{"formula": "amorphous SiO2 with 4.1 F per nm²", "case": "etch step (*O)SiF3 + CHF3(g) → *OCHF2 + SiF4(g) (CHF3 breaking the last Si-O back bond; once the site has reacted with 2 HF), at the Si that starts bonded to F at 1.56, F at 1.57, F at 1.57 and O at 1.60 Å, whose 1.60 Å bond breaks, 1.45 nm² cell", "xc": "transition-state theory on HSE06-D3(BJ)//r2SCAN+rVV10 with a ωB97M-V cluster correction", "remark": "r2SCAN+rVV10 missed its lab check on barriers; a lower path may exist; one patch of a glass that a learned potential made; one site of one small amorphous model; the surface is metastable, as it has a lower form", "log₁₀ of the barrier-crossing rate (s⁻¹ per free site) from the gas phase at 25 °C and 1 Torr": -49.4, "log₁₀ of the barrier-crossing rate (s⁻¹ per free site) from the gas phase at 250 °C and 1 Torr": -27.8, "log₁₀ of the barrier-crossing rate (s⁻¹ per free site) from the gas phase at 600 °C and 1 Torr": -16.1, "decadic logarithm of the barrier-crossing rate constant in s⁻¹ from the adsorbed state at 25 °C": -42.6, "decadic logarithm of the barrier-crossing rate constant in s⁻¹ from the adsorbed state at 250 °C": -19.6, "decadic logarithm of the barrier-crossing rate constant in s⁻¹ from the adsorbed state at 600 °C": -7.3}
{"formula": "Ge(111) surface with each topmost Ge atom bonded to one H atom", "case": "etch step (*Ge)SiI3 + H2O(g) → *GeH + SiI3(OH)(g) (H2O breaking the last Si-Ge back bond), 1.25 nm² supercell", "xc": "transition-state theory on HSE06-D3(BJ)//r2SCAN+rVV10", "remark": "r2SCAN+rVV10 missed its lab check on barriers", "log₁₀ of the barrier-crossing rate (s⁻¹ per free site) from the gas phase at 25 °C and 1 Torr": -25.7, "log₁₀ of the barrier-crossing rate (s⁻¹ per free site) from the gas phase at 250 °C and 1 Torr": -13.7, "log₁₀ of the barrier-crossing rate (s⁻¹ per free site) from the gas phase at 600 °C and 1 Torr": -7.2, "decadic logarithm of the barrier-crossing rate constant in s⁻¹ from the adsorbed state at 25 °C": -20.4, "decadic logarithm of the barrier-crossing rate constant in s⁻¹ from the adsorbed state at 250 °C": -7.3}